Task: estimate the r²SCAN result for cubic Ta2Nb [Fd-3m].
Answer: energy of formation 0.15 eV/atom

Task: estimate the r²SCAN result for orthorhombic Nb2Ti2CN3 [Amm2].
Answer: energy of formation -1.12 eV/atom

Q: What does PET-OMAD-S (machine-learned potential) give for orthorhombic Si2CSn [Fmm2] ((010) biaxial strain, ε = +1.5%)?
A: The energy relative to the unstrained cell is 5.523 meV/atom and the mean in-plane stress, positive in tension is 3.033 GPa.

Task: estimate the PBEsol result for orthorhombic Ir5PdMo2 [Amm2].
Answer: longitudinal speed of sound in a polycrystal 5.620 km/s, transverse speed of sound in a polycrystal 3.069 km/s and elastic Debye temperature 420.2 K

Task: estimate the MACE-MPA-0 (machine-learned potential) result for orthorhombic BiInO4 [Cmcm].
Answer: energy of formation -1.10 eV/atom

Task: estimate the PET-MAD-S 1.6 (machine-learned potential) result for orthorhombic Al5PSb4 [Imm2].
Answer: energy of formation -0.32 eV/atom

Task: estimate the OFR2 result for trigonal In2Au2MgCa [P-3m1].
Answer: density of states within about 0.2 eV of the Fermi level 0.394 states/eV per atom

Q: What does HSE06 give for orthorhombic NbTi3N2 [Imm2] (remark: doubtful: the average over energy may be far from the value at the Fermi level itself, and can even change the other way)?
A: The density of states within about 0.2 eV of the Fermi level is 0.405 states/eV per atom.